Computed values

[LDA] MoVS2Se2 (P3m1), neutral H interstitial, 24-atom cell: DOS within ~0.4 eV of EF = 0.303 states/eV per atom, total magnetization of the cell = 0.004 Bohr magnetons, max. atomic spin moment ms = 0.002 Bohr magnetons
[PET-OMAD-S (machine-learned potential)] TiSSe (P3m1, No. 156), two-dimensional structure, layer number N = 1 (remark: doubtful: it includes the strain energy of another functional's geometry): heat of formation = -1.24 eV/atom
[rev-vdW-DF2] GeBiSbTe₄ (R3m, No. 160), two-dimensional structure, 2-layer (remark: doubtful): WF = 4.48 eV
[GGA-PBE] MgCd₂Zn₃O₆ (101̄0) surface (P31m, No. 157), film 5.1 angstroms in thickness: surface energy per unit area = 0.78 J m⁻²
[PBE+D3(BJ)] BiTaSe4 (P2/m), sheet, 2 layers: cleaving energy = 0.43 J m⁻²
[GGA-PBEsol] Ga₃Sc₂AlN₆ (P31m, No. 157): volume = 12.1 A^3/atom
[GGA-PBEsol] InGa₂As₂Sb (112̄0) surface (P3m1, No. 156), film 4.3 angstroms in thickness: calculated E_gap = 1.44 eV
[GGA-PBEsol] Ti₇C₂N₅ (001) surface (C2/m, No. 12), film 13.2 angstroms in thickness: surface energy per unit area = 2.46 J m⁻²
[PW91] ZrSeTe (P3m1, No. 156), two-dimensional structure, layer number N = 1: DOS within ~0.2 eV of EF = 0.264 states/eV per atom
[PBE+D3(BJ)] InGaSe2 (Pm): volume = 26.7 A^3/atom
[GGA-PBE] HfSn₂GeO₈ (Pm, No. 6), neutral O monovacancy (site 2 of 8), vs. pure elements, 24 atoms/cell (remark: doubtful): formation energy = 3.87 eV
[MACE-MPA-0+D3(BJ) (machine-learned potential)] LiCuHf₂Se₅ (Cmcm, No. 63): G_VRH = 24.69 GPa, VRH-averaged elastic modulus E = 62.98 GPa, highest Γ-point phonon frequency of the simulation cell = 226.5 1/cm, Poisson's ratio (Voigt–Reuss–Hill average) = 0.275, longitudinal acoustic velocity (polycrystalline average) = 3.322 km s⁻¹, vt (polycrystal) = 1.849 km s⁻¹